Computed values

PET-MAD-S 1.6 (machine-learned potential) gives BiSc₂Y₂Se₃ (Cmmm) an enthalpy of formation of -1.65 eV atom⁻¹.
PET-OMat-S (machine-learned potential) predicts that LaCo6As2 (P4/mmm) has an enthalpy of formation of -0.30 eV atom⁻¹.
r2SCAN+rVV10 gives VSn₃S₂Se₆ (P3m1) (remark: doubtful: it includes the strain energy of another functional's geometry) an enthalpy of formation of -0.53 eV atom⁻¹.
PET-OMAD-S (machine-learned potential) gives ordered Ga₂BiAs₀.₇₅Sb₀.₂₅ (P3m1) an enthalpy of formation of -0.05 eV atom⁻¹.
PET-OMat-S (machine-learned potential) predicts that Co₂Pt₂Mo₃Ta (Fmm2) has an enthalpy of formation of -0.20 eV atom⁻¹.
HSE gives LaY3Zn3Ga (R3m) (R3m order with 25% unlike pairs) (remark: doubtful: it includes the strain energy of another functional's geometry) an enthalpy of formation of -0.45 eV atom⁻¹.
GGA-PBEsol predicts that CdFeHf₂ (P4/mmm) has an enthalpy of formation of -0.17 eV atom⁻¹.
vdW-DF gives TiZnBr₆ (Fm-3m) an enthalpy of formation of -1.08 eV atom⁻¹.
WC gives Co₂RuTiSi₅ (P3m1) (remark: doubtful: it includes the strain energy of another functional's geometry) an enthalpy of formation of -0.51 eV atom⁻¹.
OFR2 predicts that Au4Ag4Ge (I4/mmm) has an enthalpy of formation of 0.00 eV atom⁻¹.
HSE gives vysotskite (palladium monosulfide) an enthalpy of formation of -0.55 eV atom⁻¹. Experimentally, PdS (P42/m) has a formation enthalpy of -75 kJ/mol.
GGA-PBEsol predicts that RuNb₅ (P4/mmm) has an enthalpy of formation of -0.14 eV atom⁻¹.
r²SCAN gives Zr₇HfC₄P (R3m) an enthalpy of formation of -0.94 eV atom⁻¹.
GGA-PBEsol predicts that Ir₆PdPtSi₄ (Pm) has an enthalpy of formation of -0.54 eV atom⁻¹.
MACE-MPA-0 (machine-learned potential) predicts that Al₆NiTi (C2/m) (ordering with C2/m symmetry, 83% of pairs unlike) has an enthalpy of formation of -0.28 eV atom⁻¹.
LDA predicts that ZrLiNaF₆ (P312) has an enthalpy of formation of -3.82 eV atom⁻¹.